Computed values

PBEsol on r2SCAN+rVV10 geometries predicts that a free-standing (010) film of 6 cation layers cut from antipolar orthorhombic (Pbca) ZrO2 (indexed on a 10.1 × 5.3 × 5.1 Å cell, at +3% biaxial strain, bare) (remark: not checked against measurements; it may have no barrier to the lower form; only metastable) has a surface energy γ (mean of both faces, relative to the equally strained crystal) of 1.26 J/m^2, an energy relative to the unstrained bulk monoclinic (P21/c) phase of 479.7 meV per cation and a magnitude of the vacuum potential step across the slab of 0.00 eV.
PBEsol on r2SCAN+rVV10 geometries predicts that a free-standing (001) film of 7 cation layers cut from tetragonal (P42/nmc) Hf0.5Zr0.5O2 (indexed on a 3.6 × 3.6 × 5.2 Å cell, Hf and Zr in alternate planes, bare) (remark: not checked against measurements) has a surface energy γ (mean of both faces) of 1.39 J/m^2, an energy above the bulk monoclinic (P21/c) polymorph of 425.0 meV per cation, a ΔE_bulk of the parent phase relative to the m-phase (P21/c) of 106.7 meV per cation and a magnitude of the vacuum potential step across the slab of 0.01 eV.
HSE06 on r2SCAN+rVV10 geometries predicts that the 3-cation-layer unsupported (110) slab of polar Pmn2_1 HfO₂ (indices in the a, b, c = 3.4, 5.1, 3.8 Å setting, adsorbate-free) (remark: not checked against measurements) has a surface energy γ (mean of both faces) of 1.29 J/m^2, an energy above the bulk monoclinic (P21/c) polymorph of 762.6 meV per cation, a ΔE_bulk of the parent phase relative to the m-phase (P21/c) of 135.6 meV per cation and a magnitude of the vacuum potential step across the slab of 0.00 eV.
LDA on r2SCAN+rVV10 geometries predicts that the 8-cation-layer rutile (P42/mnm) TiO₂(110) slab in vacuum (bare surfaces) (remark: not checked against measurements) has a surface energy γ (mean of both faces) of 0.83 J/m^2 and a magnitude of the vacuum potential step across the slab of 0.00 eV.